Calculated properties

r2SCAN run on Ag2Pb2NpO6 (C2/m, No. 12) finished: convex hull distance ΔE_hull = 80 meV atom⁻¹, cohesive energy E_c = 4.56 eV atom⁻¹, mass per unit volume = 7.24 g/cm³, SOC-corrected formation energy = -1.538 eV atom⁻¹
r2SCAN run on AlVO4 (P2/c, No. 13) finished: mean Bader charge on aluminum atoms = 2.60 e, mean Bader charge on vanadium atoms = 2.40 e, mean Bader charge on oxygen atoms = -1.25 e